First-principles data

a-HfO₂ with a Fe₃Ir overlayer / r2SCAN (remark: a learned potential made the glass; this method failed a lab check: effective work function on HfO₂) / effective workfunction Φ_eff 4.362 eV
a-HfO₂ with a crystalline Sc₃Hf overlayer, with 7 interfacial O atoms per nm² / r2SCAN (remark: a learned potential made the glass; this method failed its lab check) / effective workfunction Φ_eff 3.427 eV
a-HfSiO₄ with a crystalline vanadium overlayer, with 7 interfacial O atoms per nm² / r2SCAN (remark: a learned potential made the glass; this method failed its lab check) / effective workfunction Φ_eff 4.319 eV
a-Al₂O₃ with a largely disordered NiZr overlayer / r2SCAN (remark: a learned potential made the glass; this method failed its lab check) / effective workfunction Φ_eff 3.647 eV